DFT results

1. monoclinic As$_2$Se$_3$ (P2$_1$/c, No. 14), arsenic-site rhodium, site 4e (3 × Se, mean bond length 2.42 Å): r²SCAN+rVV10 Bader charge of the Rh atom (defect charge 0) 0.32 e, Bader charge of the Rh atom (defect charge -1) 0.28 e, Bader charge of the Rh atom (defect charge -3) 0.09 e, Bader charge of the Rh atom (defect charge -4) 0.04 e
2. rhombohedral TiZrPb$_2$O$_6$ (R3m, No. 160), lead-site rhodium, at the 3a Wyckoff position with 9 O nearest neighbours, average distance 2.77 Å: r2SCAN meta-GGA Bader charge of the Rh atom (defect charge +4) 1.48 e, Bader charge of the Rh atom (defect charge +2) 1.52 e, Bader charge of the Rh atom (defect charge +1) 1.27 e, Bader charge of the Rh atom (defect charge 0) 0.83 e, Bader charge of the Rh atom (defect charge -1) 0.53 e
3. rhombohedral YOF (R-3m, No. 166), yttrium-site rhodium: r2SCAN meta-GGA Bader charge of the Rh atom (defect charge -3) 0.07 e, Bader charge of the Rh atom (defect charge -4) -0.44 e